Computed values

orthorhombic Mn₂YO₅ [Pbam, no. 55] (temperature: 100) was studied in Boltzmann equation in r²SCAN+U (remark: without scattering by spins), where its mean lattice thermal conductivity at 100 K by the Boltzmann equation in r2SCAN+U equals 59.20 W/(m K), its lattice thermal conductivity in its worst direction at 100 K by the Boltzmann equation in r2SCAN+U equals 42.37 W/(m K) and its ratio of the best direction's lattice thermal conductivity to the worst's at 100 K by the Boltzmann equation in r2SCAN+U equals 1.74.
tetragonal Ni₄P₃O₁₂ [I-42d, no. 122] (temperature: 100, grain: 60) was studied in Boltzmann equation in r²SCAN+U (remark: without scattering by electrons or spins; metallic, and in good metals electrons carry most of the heat; the lattice part leaves out scattering by electrons, so may be too high), where its mean lattice thermal conductivity at 100 K by the Boltzmann equation in r2SCAN+U equals 30.94 W/(m K), its lattice thermal conductivity in its worst direction at 100 K by the Boltzmann equation in r2SCAN+U equals 22.60 W/(m K), its ratio of the best direction's lattice thermal conductivity to the worst's at 100 K by the Boltzmann equation in r2SCAN+U equals 1.55 and its mean lattice thermal conductivity in grains of 60 nm at 100 K by the Boltzmann equation in r2SCAN+U equals 6.77 W/(m K).